Computed values

monoclinic Sc₄Y₃N₇ (C2/m) by r2SCAN meta-GGA => reciprocal of the direction-averaged inverse hole effective mass 0.365 m₀
Sn3S4Se2, sheet, -0.75% uniaxial strain in its plane, at right angles to a shortest lattice vector by DFT (PBEsol) => reciprocal of the direction-averaged inverse hole effective mass 0.403 m₀, strain energy Es 0.556 meV per atom, uniaxial membrane stress (negative in compression) -0.513 N/m
hexagonal silica (SiO₂) (P6₂22), -1.2% biaxial strain in the (10-10) plane by DFT (PBEsol) (remark: doubtful) => reciprocal of the direction-averaged inverse hole effective mass 2.464 m₀
rhombohedral AlInCdO₄ (R3m), -0.75% biaxial strain in the (0001) plane by DFT-LDA => reciprocal of the direction-averaged inverse hole effective mass 2.350 m₀, strain energy Es 1.013 meV per atom, avg. in-plane stress (+ = tension) -1.833 GPa
monoclinic Bi₂Sb₂Se₃Te₃ (Cm) by r2SCAN+D4 => reciprocal of the direction-averaged inverse hole effective mass 0.093 m₀
SnSi3O8 (Cmmm), on the lattice of SnGe3O8 by GLLB-SC => reciprocal of the direction-averaged inverse hole effective mass 2.679 m₀
trigonal InScBN₃ (P3m1) by LAK => reciprocal of the direction-averaged inverse hole effective mass 0.659 m₀
orthorhombic silver tetrafluoroborate (AgBF₄) (Cmcm) by r2SCAN meta-GGA (remark: doubtful) => reciprocal of the direction-averaged inverse hole effective mass 5.220 m₀
BeLu2P2S (P-6m2) by revTPSS => reciprocal of the direction-averaged inverse hole effective mass 0.386 m₀
monoclinic NbTaO₅ (P2/m), -1.2% biaxial strain in the (001) plane by r2SCAN meta-GGA (remark: doubtful) => reciprocal of the direction-averaged inverse hole effective mass 4.052 m₀
Mo3WS8 (Pmm2) by DFT (PBE) => reciprocal of the direction-averaged inverse hole effective mass 0.700 m₀
monoclinic Ga₂In₄P₃As₃ (Cm) by SCAN => reciprocal of the direction-averaged inverse hole effective mass 0.106 m₀
monoclinic ordered Cs₀.₅Na₁.₅S (C2/m) by PBEsol+D3(BJ) (remark: doubtful) => reciprocal of the direction-averaged inverse hole effective mass 3.542 m₀
tetragonal ScCsRb₂F₆ (I4/m), +2.4% biaxial strain in the (110) plane by r2SCAN meta-GGA (remark: doubtful) => reciprocal of the direction-averaged inverse hole effective mass 3.501 m₀
Hf2ZrTiO8 (Cm), -3% biaxial strain in the (010) plane, other dimensions held by r2SCAN meta-GGA => reciprocal of the direction-averaged inverse hole effective mass 2.486 m₀, strain energy Es 37.70 meV per atom, avg. in-plane stress (+ = tension) -15.71 GPa
monoclinic Zn₂GeSiN₄ (Pc) by DFT (PBEsol) => reciprocal of the direction-averaged inverse hole effective mass 1.062 m₀